Computed values

crystal, symmetry, system, theory, net magnetic moment [μB per atom]
trigonal Cs2MoBr6, P-3m1, -, DFT (PBEsol), 0.22
orthorhombic YCo2Ge, Cmcm, -, r2SCAN meta-GGA, 0.24
orthorhombic PtPdNiGa, Pmmm, -, DFT (PBEsol), 0.14
orthorhombic Cr2Ru3Rh3Zn4, Pmmm, periodic 1/1 multilayer, SCAN+rVV10, 0.36
tetragonal FeCo4ZnGa2, P4/mmm, -, DFT (PBEsol), 0.59
FeCl2, -, "sheet, parallel-stacked bilayer with Cl directly above non-interfacial Cl", DFT-LDA, 1.33
C15 ZrMn2, -, -, rSCAN, 0.80
tetragonal CoIrAl2, P4/mmm, periodic 4/4 multilayer, r2SCAN meta-GGA, 0.09